First-principles data

V_O defect in the interface region of HfO2 on GaN(0001), 1.9 Å from the N-face GaN (000-1) interface (interface 2) into the amorphous HfO2, bonded to 2 Hf; DFT-HSE06 (remark: one site in one model; one charge is only metastable; this method missed its lab check); defect transition level above the valence band of GaN for charge -1 → 0, without lattice relaxation after the transition: 2.74 eV; Franck-Condon relaxation energy in charge state 0 after the vertical transition from -1: 0.72 eV; offset ΔQ of the potential energy minima in the configuration coordinate diagram, 0/-1: 5.6 amu^½ Å
SiI3 adsorbed on Co/Si-terminated CoSi(100) precovered with 7.7 O per nm², 1.17 nm² cell; r2SCAN+rVV10//rev-vdW-DF2 (remark: the same calculation in rev-vdW-DF2 missed its lab check on clean surfaces; the surface itself rearranges; the energy of spin polarization is rev-vdW-DF2's; the layer rearranges into a lower form than its reference; an adsorbed state may be short-lived; the layer has a lower arrangement that the search missed; the slab's lower magnetic state isn't used); change in adsorption energy relative to the clean surface (positive = weaker binding): 0.28 eV
a single Os adatom on diamond(111), with one H on each top C atom; r2SCAN+rVV10 (remark: this method missed its lab check on metal adatoms; one such structure, met by chance); adsorption energy of the atom from vacuum, after it has incorporated into or reconstructed the surface: -2.041 eV
A-lanthanum oxide, La-site Y complexed with a vacant O site (Y_La–Va_O), lowest-energy configuration for each charge state; DFT-r2SCAN (remark: not checked against measurements); relaxation volume in charge state 0: -0.3 Å3; slope of the defect formation energy versus biaxial strain in the (001) plane (tensile positive) for charge state 0: 19 meV/%; strain sensitivity of the defect formation energy under [100] uniaxial tensile stress, signed minimum over orientations (q = 0): 2 meV/%; dE_f/dε for uniaxial stress ∥ [100] (ε > 0 in tension, q = 0, max. over orientations): 7 meV/%
tetragonal germanium dioxide, Ge-site Y (Y_Ge), charge 0, spin 1/2, about Cs symmetry, nucleus: Ge with 6 O at 1.83 to 1.96 Å, 1.96 Å from the atom with the most spin; DFT-HSE06 (remark: the isotropic part lacks core polarization); germanium-73 hyperfine tensor eigenvalue closest to zero: 6.31 MHz; germanium-73 hyperfine tensor eigenvalue with the middle absolute value: 6.53 MHz; ⁷³Ge principal hyperfine coupling constant (largest in magnitude): 6.93 MHz
individual tungsten adatom on a two-monolayer pseudomorphic copper film on Rh(111); RPBE (remark: not checked against measurements; the adatom is metastable, as it's lower once it enters or rearranges the surface; it's partly embedded in the top layer; functionals disagree on its spin; the added element's arrangement is assumed); surface migration energy by the hopping mechanism, easiest direction: 0.053 eV; Ea (exchange mechanism, adatom with surface atom): 0.254 eV
InGaZnO4 (IGZO) in P2/m, O-site N complexed with the H interstitial (N_O–H_i), cation-ordered structure, O site coordinated by 2 Ga + 2 Zn, average distance 2.03 Å, total magnetic moment 1 μB for q = +1 and 0 μB for q = 0, metastable configuration for q = +1; DFT-HSE06 (remark: one charge is never the lowest (negative U); the pair isn't bound at some charges; such barriers missed their lab check, and real ones can be far lower); classical barrier to electron trapping by the defect in charge state +1, from configuration-coordinate curves: 1.12 eV; classical hole capture barrier at charge 0 from the configuration coordinate diagram: 0.07 eV
Si (silicon), C at a substitutional site complexed with N at a substitutional site (C_Si–N_Si), spin state with total moment 1 μB for defect charge 0 and 0 μB for defect charge -1; HISS (remark: this method missed its lab check); (−/0) CTL above the VBM: 0.83 eV; (−/0) CTL below the CBM: 0.59 eV
reaction Hf(CH3O)(MeCp)2(CH3)(NH2)* → Hf(CH3O)(MeCp)2(CH3)* + NH2* on Hf/N-terminated HfN(100); optB88-vdW//rev-vdW-DF2 (remark: the same calculation in rev-vdW-DF2 missed its lab check); activation energy from the adsorbed reactant: 1.09 eV
theta-alumina, Al-site Hf complexed with Al-site Mg (Hf_Al–Mg_Al), charge -1, spin 1/2, on the Al site with 6 O at a mean 1.93 Å and the Al site with 6 O at a mean 1.93 Å, about C1 symmetry, nucleus: Al with 4 O at 1.75 to 1.79 Å, 3.0 Å from the atom with the most spin; DFT-HSE06; ²⁷Al nuclear quadrupole coupling constant (NQCC): -5.34 MHz; η_EFG: 0.81; N↑ − N↓ in the atom's Voronoi cell: 0.095 electrons; s-orbital spin population in the atom's PAW sphere: 0.002 electrons; p-orbital spin population in the atom's PAW sphere: 0.010 electrons; integrated d spin density inside the atomic PAW sphere: 0.011 electrons
Cu (copper) in Fm-3m, Mn-Cl complex formed by replacing two Cu atoms with one Mn and one Cl, 108-site supercell, pair separation 3.74 Å, lattice-site separation 3.57 Å, 4 common host neighbors; DFT-r2SCAN; magnetic moment on the Mn atom: 3.93 Bohr magnetons; magnetic moment on the Cl atom: 0.00 Bohr magnetons
clean (110) surface of molybdenum, surface Mo atom (bonded to 10 Mo, and to C and Ru of the adsorbate; level with the adsorbate-free surface's top heavy atom) beside intact adsorbed (2,4-dimethylpentadienyl)(ethylcyclopentadienyl)ruthenium, at a coverage of 0.89/nm²; r2SCAN ΔSCF on r2SCAN+rVV10 geometries (remark: its lab check passed, but had no case like this; partly dissociated, with a bond stretched by over 18%); Mo 3d5/2 BE (vs. EF, one-point calibration to experiment): 227.79 eV; Mo 3d5/2 binding energy shift relative to the substrate peak: -0.10 eV; initial-state contribution to the substrate-referenced molybdenum 3d5/2 binding-energy shift: -0.04 eV; relaxation contribution to the Mo 3d5/2 chemical shift with respect to the substrate peak: -0.06 eV
cubic Y2O3 in Ia-3, Zn on Y's site, charge -2, spin 1/2, on the Y site with 6 O at a mean 2.28 Å, about C1 symmetry, nucleus: Y with 6 O at 2.25 to 2.35 Å, 3.17 Å from the atom with the most spin; PBEsol on HSE06 geometries (remark: this charge is never the stable one); N↑ − N↓ in the atom's Voronoi cell: 0.073 electrons
hydroxylated anatase TiO2(001), with 4.7 terminal OH per nm², C atom (in C11H18OTi; bonded to 3 H and O) of the adsorbed product of the step O-H* + O-Ti(C5Me5)(OMe)2* → (O)2Ti(C5Me5)(OMe)* + MeOH (earlier: Ti(C5Me5)(OMe)3 binds at O-H and loses OMe as MeOH), coverage 0.78 per nm²; HSE06 ΔSCF on r2SCAN+rVV10 geometries (remark: not checked against measurements; the real surface's full reconstruction is left out; the product may have lower forms); core-level C 1s binding-energy shift (relative to C bonded to 3 H and O in gaseous Ti(C5Me5)(OMe)3): 0.40 eV
reactant complex of the gas-phase oxidative addition MoHCp(CO)2 + N2H4 → MoH(NH2)2Cp(CO)2, spin multiplicity 1; PW6B95-D3(BJ)//ωB97X-D3(BJ) (remark: not checked against measurements); ΔH(298 K) relative to separated reactants: -136.7 kJ/mol
near-interface V_As in a pseudomorphic In0.5Al0.5As/In0.5Ga0.5As(001) heterostructure, In0.5Ga0.5As side of interface 1, d = 6.6 Å, NN = 2 Ga + 2 In; DFT-HSE06 (remark: one site in one model; this method missed its lab check); isotropic In-115 hyperfine coupling constant of the atom with the largest spin density, charge state +2: 430.6 MHz